Calculated properties

ScCuSSe (C2/m, monoclinic); LDA; hole effective mass mh* harmonically averaged over directions 0.339 m_e
PbSnSTe (P2_1/m, monoclinic); r2SCAN; hole effective mass mh* harmonically averaged over directions 0.125 m_e
Na9TaV2Te12 (P3m1, trigonal); r2SCAN+D3(BJ)-ATM; hole effective mass mh* harmonically averaged over directions 0.383 m_e
LaAgMo2O8 (I-4); PBEsol; hole effective mass mh* harmonically averaged over directions 5.127 m_e
potassium manganese chloride (KMnCl3) (P4/mbm, tetragonal); PBEsol (remark: not the ground state; doubtful); hole effective mass mh* harmonically averaged over directions 0.669 m_e
B3PN2 (Cmcm, orthorhombic); rev-vdW-DF2; hole effective mass mh* harmonically averaged over directions 0.223 m_e
Ge2SnCl7F (Cm, monoclinic); r2SCAN+rVV10; hole effective mass mh* harmonically averaged over directions 1.044 m_e; E_mix (ref. Ge2SnF8 and Ge2SnCl8, both C2/m) 12.83 meV/atom
Sn3S5Se (P31m); rVV10; hole effective mass mh* harmonically averaged over directions 0.663 m_e
LaBiO2Te (I4mm, tetragonal); r2SCAN+D4; hole effective mass mh* harmonically averaged over directions 0.607 m_e
Sr3VPO8 (R3m, rhombohedral); LAK; hole effective mass mh* harmonically averaged over directions 2.517 m_e
Li2RaGeTe2Se2 (Fmm2, orthorhombic); LAK; hole effective mass mh* harmonically averaged over directions 0.830 m_e
SrInGaO4 (Imma); r2SCAN+D3(BJ)-ATM; hole effective mass mh* harmonically averaged over directions 2.266 m_e; maximum phonon frequency at Γ (simulation cell) 653.1 cm^-1; E_mix (ref. SrIn2O4 and SrGa2O4, both Fd-3m) 7.316 meV/atom